{"formula": "Ba2LaInSe5", "sg": "Cmc21", "case": "gap: HSE06, wavelength: 589, thickness: 500", "xc": "r²SCAN+rVV10 with independent particles and HSE06's gap, where absorption reaches 1 per μm", "photon energy at which the absorption coefficient reaches 1 μm⁻¹ [eV]": 2.06}
{"formula": "SrNa₂Se₂", "sg": "P3̄m1", "case": "gap: G0W0, wavelength: 589, thickness: 500", "xc": "r²SCAN+rVV10 with independent particles and G0W0's gap, where absorption reaches 1 per μm", "photon energy at which the absorption coefficient reaches 1 μm⁻¹ [eV]": 4.30}